Formula & Space group & System & Method & Lowest zone-centre optic mode frequency (negative when imaginary) [cm⁻¹] \\
\hline
MoSe2 & - & 2D sheet, +1% in-plane biaxial strain & RPBE & 151.8 \\
ScPtSb & F-43m, #216 & lattice fixed to that of ScNiSb & PET-OMat-S (machine-learned potential) & 195.7 \\
HfNiSi & F-43m, #216 & - & PET-OMat-S (machine-learned potential) & 241.6 \\
Al2AsSb & P3m1, #156 & - & PBE+D3 & 54.79 \\